compound & case & method & remark & result \\
\hline
fluorine interstitial (F_i) in a-In-Ga-Zn-O with In:Ga:Zn = 1:1:2 & at a site where it rests at charge -1 as a fluoride ion, with F bonded to In at 2.15 Å, In at 2.19 Å, Zn at 2.20 Å, In at 2.28 Å, Fermi level at the conduction band minimum, against ½F2 & HISS & a learned potential made the glass; not checked against measurements; one site in one model & ΔE$_f$ (charge -1) -3.21 eV \\
the aqueous cleavage of the Si-N bond of Si(OH)3-NHCH3 (a cluster model of SiCN) by HF & 3 further explicit waters, etchant at 1 mol/L, associative path & ωB97M-V/SMD//B3LYP-D4 & this method missed its lab check & electronic energy of the pre-reaction complex with respect to the separated reactants -77.0 kJ mol⁻¹; electronic energy of the Si–F bond-forming first transition state with respect to the separated reactants -71.9 kJ mol⁻¹; electronic energy change on forming the intermediate adduct from the isolated reactants -128.5 kJ mol⁻¹; ΔE$_{elec}$ of the Si–N bond-breaking transition state TS2 vs. separated reactants -94.0 kJ mol⁻¹; ΔE$_{elec}$ of the product complex vs. separated reactants -129.5 kJ mol⁻¹ \\
GaN & Ga-vacancy-assisted migration of Ga-site Ca, path: the lowest for long-range travel within one plane, charge -4 & r²SCAN & the pair may not be bound; not checked against measurements & barrier height for migration 2.17 eV \\
polar orthorhombic (Pca21) HfO2 with Lu on 3.12% of the cation sites and Nb on 3.12% of the cation sites & stress-free, one quasi-random Hf30LuNbO64 cell, single domain, axis 1 the long one and 3 along the polarization as counted from fluorite & LDA & not checked against measurements & d33 piezoelectric coefficient -2.5 pm/V; d31 piezoelectric coefficient -1.6 pm/V; d32 piezoelectric coefficient -1.8 pm/V; d15 piezoelectric coefficient -1.7 pm/V; d24 piezoelectric coefficient 7.7 pm/V; effective piezoelectric coefficient d33,f of a clamped film along c -3.67 pm/V \\
interstitial Ru in amorphous MgSiO$_3$ & ensemble mean over amorphous models, lowest-energy site in each & PBEsol on r2SCAN geometries & not checked against measurements; a learned potential made the glass & (3+/2+) CTL above the VBM 1.25 eV; (2+/−) CTL above the VBM 2.03 eV \\
amorphous Si3N4 with 4.3 NH2 and 4.3 NH per nm² & bis(ethylcyclopentadienyl)ruthenium adsorbed on a full inhibitor layer of HCOOH (bound by HCOOH + NH2* → CHO2* + NH3; 4.3 per nm²), less one molecule per cell,, 1.16 nm² cell & transition-state theory on rev-vdW-DF2//r2SCAN+rVV10 & not checked against measurements; crowded by its periodic images; one patch of a glass that a learned potential made; the slab has a lower form; with estimated vibrations & Arrhenius desorption activation energy of the intact molecule at 250 °C 0.82 eV; log10 k$_{des}$ (k$_{des}$ in s⁻¹) for desorption of the intact molecule at 150 °C 8.5; log10 k$_{des}$ (k$_{des}$ in s⁻¹) for desorption of the intact molecule at 250 °C 10.4; log10 k$_{des}$ (k$_{des}$ in s⁻¹) for desorption of the intact molecule at 350 °C 11.6 \\
M-phase (P21/c) HfO$_2$ (-111) film with 6 layers of metal ions and vacuum on both sides & bare, doped with 1 N for O and 1 F for O per 44 Å² cell, dopants in the second cation layer & LDA on r2SCAN+rVV10 geometries & the same calculation in r2SCAN+rVV10 missed its lab check & dopant segregation energy with respect to the film centre (negative if favourable) -0.131 eV per N \\
HBr adsorbed on bare Cu(100) & coverage 0.99 per nm², intact & vdW-DF2 & the same calculation in r2SCAN+rVV10 missed its lab check; at best metastable, as a reacted form is lower in r2SCAN+rVV10 & ΔE$_{ads}$ (negative means binding) -0.19 eV \\
am-InGaZnO$_4$ & In atom (bonded to 5 O at 2.01 to 2.48 Å), pristine structure from quench run 4 & r2SCAN with semicore states & such values missed their lab check, which had only other elements; a learned potential made the glass & ¹¹⁵In NMR quadrupolar coupling parameter C_Q 267 MHz \\
bare 4H-SiC(11-20) & etch step CH3F(g) → CH3 (on 1 Si) + F (on 1 Si) (CH3F breaking its C-F bond), simulation cell with a 1.07 nm² cross-section parallel to the surface & r2SCAN+rVV10 & - & F-C separation at the saddle point (bond broken in the reaction) 1.94 Å; lower bound for the TS imaginary mode (magnitude) 574 cm-1 \\
Mg substituting for Ni at the Σ5 (310)[001] symmetric tilt grain boundary in CsCl-type NiAl & substituting on the most open Ni site, one solute atom per 0.78 nm² & r²SCAN & not checked against measurements & bulk-to-segregation-site energy difference for the solute, substitutional in bulk NiAl as reference (negative = exothermic segregation) -1.05 eV \\
In-doped wurtzite AlN with In on 8.33% of cation sites & (0001) film, +3% epitaxial strain, one Al$_{44}$In$_4$N$_{48}$ SQS supercell, single-domain state & LDA & the same calculation in r2SCAN+rVV10 missed its lab check & effective piezoelectric coefficient d$_{33}$,f of a clamped film along the film normal 7.95 pm/V \\